Computed values

crystal	space group	functional	remark	result
cubic AlP (110)/monoclinic NdSe₂ (100) stack	-	r²SCAN+rVV10 with HSE06 band edges	4f levels left out	valence band offset E_v(film) − E_v(substrate) -1.26 eV; conduction band offset E_c(film) − E_c(substrate) 0.557 eV
film of antiperovskite Ti₃InN (100) on cubic InSb (100)	-	r²SCAN+rVV10 with HSE06 band edges	this method failed a lab check: a barrier's change between two metals on one substrate	barrier height Φ_Bn -0.0779 eV; barrier height Φ_Bp 0.167 eV
cubic NaBr (100) grown on δ-UO₃ (100)	-	r²SCAN+rVV10	-	work of separation per unit area 0.357 J/m²; smallest cross-interface atomic separation 2.35 angstrom; potential step due to the interface dipole -0.333 eV
tetragonal SnO (001)/tetragonal CuGaSe₂ (110) stack	-	r²SCAN+rVV10 with HSE06 band edges	-	valence band offset E_v(film) − E_v(substrate) 0.310 eV; conduction band offset E_c(film) − E_c(substrate) -0.812 eV
tetragonal ThOTe (001) grown on hexagonal WSe₂ (0001)	-	r²SCAN+rVV10	-	work of separation per unit area 0.288 J/m²; smallest cross-interface atomic separation 3.82 angstrom; potential step due to the interface dipole 0.0275 eV
rock-salt TbAs (100) grown on hexagonal NaO (101̄0)	-	r²SCAN+rVV10	-	smallest cross-interface atomic separation 2.25 angstrom; potential step due to the interface dipole 2.62 eV
bcc Li (110) grown on hexagonal ScB₂ (101̄1)	-	r²SCAN+rVV10	-	work of separation per unit area 1.86 J/m²; smallest cross-interface atomic separation 2.23 angstrom; contact potential difference Φ(film) − Φ(substrate) -0.552 eV
AlZnAsSe	No. 31	r2SCAN	-	elastic shear modulus 37 GPa; elastic modulus 94 GPa